Simulation summary

[MACE-MPA-0 (machine-learned potential)] Zn4TeSe3 (#160), neutral zinc monovacancy (V_Zn) (site 4 of 4), supercell size: 32 atoms, reference: pure elements: formation energy = 1.96 eV
[SevenNet-l3i5 (machine-learned potential)] Sc3InAl2Sb6 (#99), neutral aluminum monovacancy (V_Al) (site 1 of 2), supercell size: 48 atoms, reference: pure elements: formation energy = 0.22 eV
[LDA] diamond-cubic Ge (#227), neutral vacancy (V_Ge), supercell size: 32 atoms, reference: pure elements (remark: doubtful: it includes the strain energy of another functional's geometry): formation energy = 3.29 eV; vs experimental value: Ge (diamond cubic, Fd-3m): vacancy formation energy = 2 eV (approximate, charged vacancies, quenching)
[PET-MAD-S 1.6 (machine-learned potential)] NbSnS4 (#156), neutral interstitial sulfur (S_i), supercell size: 24 atoms, reference: pure elements (remark: doubtful: it includes the strain energy of another functional's geometry): formation energy = 1.42 eV